underdense amorphous InGaZnO4 of density 5.24 g/cm³, Ga atom (with a share of the trapped electrons; neighbours O at 1.86, 1.87 and 1.91 Å; nearest metal In at 2.64 Å; 2.85 Å from the defect) at interstitial H (charge -1; as a hydroxyl; nearest metals Zn at 2.7 Å, In at 2.8 Å, Ga at 2.8 Å, In at 3.0 Å and Zn at 3.1 Å); LAK ΔSCF on r2SCAN geometries (remark: not checked against measurements; a learned potential made the glass; metals trap two of the electrons, and in HSE06 such forms are almost never as stable as charge +1; includes a lasting rearrangement of the glass; without the cell's charged background, about 0.2 eV higher per unit of positive charge); Ga 2p XPS binding energy shift vs. the mean over Ga atoms in the defect-free film: -0.61 eV